formula	symmetry	method	volume [Å³ per atom]
Al2Co2Ir2CuHf	P-4m2	MACE-MPA-0 (machine-learned potential)	13.8